Computed values

Task: estimate the HSE06 result for a nearest-neighbor In(Si)–In(Si) pair in Si (charge -1, spin 1/2, about D3d symmetry, nucleus: Si with 4 Si at 2.34 to 2.36 Å, 7.55 Å from the atom with the most spin, mean of 6 alike).
Answer: local spin population from Voronoi analysis 0.007 electrons and site-projected net spin of p character (PAW sphere) 0.003 electrons